Calculated properties

We ran PBEsol ΔSCF on r2SCAN+rVV10 geometries on a Cl atom (bonded to Al of the surface) of reacted HCl (split into Cl (on Al) and H (on O)) on clean (0001) face of Al₂O₃ in the alpha phase (surface coverage 0.73 nm⁻²) (remark: its lab check passed, but had no case like this; other products may be lower) and found that its Cl 2p3/2 core ionization energy (relative to the vacuum level of the surface with no adsorbate, calibrated using one experimental peak) is 203.70 eV. When a Cl atom (bonded to Zr; one of 4 alike) of intact adsorbed ZrCl4 on silanol-terminated α-quartz SiO₂(0001) slab (geminal SiOH: 9.7 nm⁻²) (surface coverage 0.70 nm⁻²) is calculated with PBEsol ΔSCF on r2SCAN+rVV10 geometries (remark: its lab check passed, but had no case like this), the Cl 2p3/2 core ionization energy (relative to the vacuum level of the surface with no adsorbate, calibrated using one experimental peak) is 204.18 eV. We ran r2SCAN ΔSCF on r2SCAN+rVV10 geometries on a Cl atom (bonded to Si, and to Ru of the surface) of intact adsorbed SiMe3Cl on clean RuAl(110) (surface coverage 1.00 nm⁻²) (remark: its lab check passed, but had no case like this; at best metastable, as a reacted form is lower) and found that its binding energy of the Cl 2p3/2 photoemission line (zero at the Fermi level, calibrated using one measured line) is 199.92 eV. We ran PBEsol ΔSCF on r2SCAN+rVV10 geometries on a Cl atom (in ClOS; bonded to S; accepting an H bond from O) of reacted SOCl2 (split into ClO2S (with O from the slab, on Hf) and Cl (on Hf)) on amorphous HfO2 with 6.7 OH per nm² (coverage 0.84 per nm²) (remark: its lab check passed, but had no case like this; one small patch, and a learned potential made the glass; other products may be lower) and found that its Cl 2p3/2 core ionization energy (relative to the vacuum level of the surface with no adsorbate, calibrated using one experimental peak) is 202.85 eV. When a Cl atom (bonded to 3 Rh of the surface) of reacted SiMeCl3 (split into CH3Cl2Si (on Rh) and Cl (on Rh)) on bare Rh(111) (coverage 1.01 per nm²) is calculated with RPBE ΔSCF on r2SCAN+rVV10 geometries (remark: its lab check passed, but had no case like this; other products may be lower), the binding energy of the Cl 2p3/2 photoemission line (zero at the Fermi level, calibrated using one measured line) is 198.72 eV. We ran r2SCAN ΔSCF on r2SCAN+rVV10 geometries on a Cl atom (bonded to Si, and to Ir of the surface) of intact adsorbed SiCl4 on Ir(111) slab with a p(2×2) array of O adatoms in threefold fcc positions (¼ monolayer) (surface coverage 0.98 nm⁻²) (remark: its lab check passed, but had no case like this; at best metastable, as a reacted form is lower) and found that its binding energy of the Cl 2p3/2 photoemission line (zero at the Fermi level, calibrated using one measured line) is 199.80 eV. We ran r2SCAN ΔSCF on r2SCAN+rVV10 geometries on a Cl atom (in Cl3Ti; bonded to Ti) of the adsorbed product of the step TiCl4 → TiCl3* + Cl* on Ru(0001), with a quarter layer of O in hcp hollows (2×2) (coverage 0.99 per nm²) (remark: its lab check passed, but had no case like this; the product may have lower forms) and found that its binding energy of the Cl 2p3/2 photoemission line (zero at the Fermi level, calibrated using one measured line) is 198.10 eV. We ran HSE06 ΔSCF on r2SCAN+rVV10 geometries on a Cl atom (bonded to Mo, and to In of the surface) of intact adsorbed MoO2Cl2 on bare a-InGaZnO₄ (surface coverage 0.86 nm⁻²) (remark: its lab check passed, but had no case like this; one small patch, and a learned potential made the glass; partly dissociated, with a bond stretched by over 18%; at best metastable, as a reacted form is lower) and found that its Cl 2p3/2 core ionization energy (relative to the vacuum level of the surface with no adsorbate, calibrated using one experimental peak) is 204.96 eV. When a Cl atom (in Cl3MoO; bonded to Mo, and to 3 Mo of the surface) of the adsorbed product of the step MoOCl4 → MoOCl3* + Cl* on bare Mo(110) (coverage 0.89 per nm²) is calculated with r2SCAN ΔSCF on r2SCAN+rVV10 geometries (remark: its lab check passed, but had no case like this; the product may have lower forms), the binding energy of the Cl 2p3/2 photoemission line (zero at the Fermi level, calibrated using one measured line) is 199.56 eV. We ran PBEsol ΔSCF on r2SCAN+rVV10 geometries on a Cl atom (in Cl3Ti; bonded to Ti; accepting an H bond from N; Cl-Ti 2.43 Å) of the adsorbed product of the step N-H* + TiCl4 → N-TiCl3* + HCl on NH-terminated TiN(111) (1 ML of NH on the sites of the next N layer) (surface coverage 1.08 nm⁻²) (remark: its lab check passed, but had no case like this; an idealized termination; the product may have lower forms) and found that its binding energy of the Cl 2p3/2 photoemission line (zero at the Fermi level, calibrated using one measured line) is 197.57 eV. When a Cl atom (bonded to Si of the surface) of reacted SnCl4 (split into Cl3Sn (on Si) and Cl (on Si)) on 2×1-reconstructed Si(100) slab with both atoms of every dimer singly H-terminated (surface coverage 0.85 nm⁻²) is calculated with r2SCAN ΔSCF on r2SCAN+rVV10 geometries (remark: its lab check passed, but had no case like this; other products may be lower), the Cl 2p3/2 core ionization energy (relative to the vacuum level of the surface with no adsorbate, calibrated using one experimental peak) is 203.82 eV. We ran r2SCAN ΔSCF on r2SCAN+rVV10 geometries on a Cl atom (bonded to Si of the surface) of reacted SiHCl3 (split into Cl2HSi (on Ni and Si) and Cl (on Si)) on clean NiSi(010) surface (indexed in Pnma with b as the shortest axis) (surface coverage 0.89 nm⁻²) (remark: its lab check passed, but had no case like this; the thin slab distorts; the surface is metastable, as it has a lower form; other products may be lower) and found that its binding energy of the Cl 2p3/2 photoemission line (zero at the Fermi level, calibrated using one measured line) is 198.73 eV.